[PET-OMat-S (machine-learned potential)] Mn-Pt-Ni compound Mn5Pt3Ni2 (P4/mmm) (remark: without LO-TO splitting): highest optical phonon frequency at Γ = 245 cm-1
[HSE06@PBE] Mo2SeTe3 (P3m1), biaxially strained by -0.75% in the (0001) plane: calculated band gap = 0.88 eV
[WC] Zn2Hg2Sb2BrCl (P3m1): electronic density of states near the Fermi level (within about 0.2 eV) = 0.188 states/eV per atom
[r2SCAN meta-GGA] yttrium cobalt chromium oxide (Y2CoCrO6) (P2_1/c): magnetic moment per atom = 0.30 Bohr magnetons per atom
[optB86b-vdW] platinum palladium germanide (Pt2PdGe2) (Amm2), 2.5 GPa: electronic density of states near the Fermi level (within about 0.2 eV) = 0.400 states/eV per atom
[PBE+U] LaMn3F15 (R3m): ΔHf = -2.78 eV atom⁻¹
[MACE-MPA-0 (machine-learned potential)] Ca-Ag compound CaAg (Cmcm), biaxially strained by +0.5% in the (001) plane: strain energy = 0.157 meV per atom, average in-plane stress (tensile positive) = 0.180 GPa
[r2SCAN meta-GGA] Cu4ICl3 (P-43m), biaxially strained by -1% in the (111) plane (remark: without LO-TO splitting): highest optical phonon frequency at Γ = 227 cm-1
[GW (G₀W₀@LDA)] Ga2InN3 (P-3m1): calculated min. direct gap = 1.862 eV
[DFT (PBEsol)] cobalt platinum silicide (CoPtSi2) (P2_1), biaxially strained by +1.5% in the (010) plane: lattice constant a = 4.627 Å, unit-cell parameter b = 4.559 Å, cell parameter along the c axis = 4.795 Å, density = 10.19 g cm⁻³, average distance from each atom to its closest neighbor = 2.365 Å, shortest Si–X distance (X in the first shell) = 2.326 Å
[DFT-LDA] SnGe3 (P3m1), +2.4% uniaxial strain along [0001], other dimensions held: strain energy = 5.829 meV per atom, longitudinal stress in uniaxial tension (+) or compression (−) = 2.984 GPa
[PBE+D3(BJ)] lithium beryllium phosphide (LiBeP) (P4/nmm), cell parameters taken from LiBeAs: single-crystal elastic constant C33 = 92.53 GPa, single-crystal elastic constant C44 = 37.15 GPa, Poisson's ratio (Voigt–Reuss–Hill average) = 0.189, longitudinal wave velocity of the polycrystalline aggregate = 7.079 km s⁻¹, polycrystalline shear wave velocity = 4.386 km s⁻¹, Debye temperature from elastic wave velocities = 602.1 K
[DFT (PBE)] Hg2SSe (P-4m2), uniaxial strain ε = +0.5% along [001]: frequency of the lowest Γ-point optical mode (negative values denote imaginary frequencies) = 13.53 cm-1
[GFN1-xTB (tight binding)] gallia (R-3): relative energy E_rel (reference: C2/m structure) = 154.6 meV per atom
[MACE-MPA-0 (machine-learned potential)] Zn2SSe (P3m1) (remark: without LO-TO splitting): highest optical phonon frequency at Γ = 276 cm-1
[WC] YSc2In2N5 (Imm2) (remark: doubtful): electron band mass = 0.84 m₀